DFT results

r2SCAN+SOC run on MoSi3C4 (space group #156), Sb replacing Si (site 3 of 3), 1 in every 12 substituted (remark: doubtful: it includes the strain energy of another functional's geometry) finished: substitution energy = 3.43 eV
PBEsol0 run on YSc2In2N5 (space group #44), (010) surface, 4.6-Å-thick slab finished: calculated smallest direct gap = 2.640 eV